DFT results

compound, space group, case, functional, remark, result, experiment
AgCd2AlSe4, No. 121, -, "an optimally tuned hybrid (PBE-based, with a spin-orbit correction)", -, "calculated excess of the least direct gap over the band gap, by the optimally tuned hybrid 0.00 eV", -
Ga3SiCN3, Pm, -, r2SCAN+rVV10, -, density 5.50 g/cm³; energy above competing phases 48 meV/atom; cohesive energy 5.13 eV/atom, -
TiSnSe3, Pnma, Ga on Ti's site, "the study of a defect (r2SCAN, against HSE06's band edges)", -, "defect's formation energy in mid-gap, under the growth that favours it 0.63 eV", -
Sm2(SeO3)3, No. 2, -, r²SCAN, -, depth of the self-trapped hole's level 1.97 eV; hole self-trapping energy 0.833 eV, -
TaVN, No. 129, -, r²SCAN, -, density 11.81 g/cm³; energy above competing phases 63 meV/atom; cohesive energy 6.78 eV/atom; states at Fermi level 0.41 per eV per atom, -
CaFe2O4-type SrIn2O4, -, Co substitutional on In (Co_In), "r2SCAN, against HSE06's band edges", -, "defect's donor level, below the conduction-band bottom 1.78 eV; depth of Co's deepest level 1.68 eV; defect's acceptor level, above the valence-band top 2.59 eV", -
Li2ZnSnS4, No. 82, -, r²SCAN, -, density 3.17 g/cm³; energy above competing phases -22 meV/atom; cohesive energy 3.50 eV/atom, Li2ZnSnS4 (phase not stated): density = 3.173 g/cm³ (calculated from X-ray cell)
Hf4N3, No. 160, niobium dissolved at low concentration, r²SCAN, -, heat of solution of Nb 0.00 eV; heat of solution of Nb at saturation 0.00 eV; change of volume by one atom of Nb -2.3 Å³, -
Y16CrMo15O48, P-1, (121) surface, r2SCAN+U, -, surface energy 1.63 J/m2, -
KSbO2, No. 15, -, r2SCAN+rVV10, -, magnetic moment 0.00 μB/atom, -
PrPt3Cu2, P6/mmm, -, RPBE, −0.47 eV on another face, adsorption energy of O by RPBE 0.04 eV, -
GdSbO4, No. 15, -, r²SCAN, -, shear modulus 78 GPa; Young's modulus 201 GPa, -